Computed values

Crystal & Space group & Functional & ρ_calc [g/cm³] & Energy relative to competing phases [meV per atom] & DOS(EF) [per eV per atom] \\
\hline
Ni6CrO8 & Immm & r2SCAN+U+rVV10 & 6.26 & 80 & 0.02 \\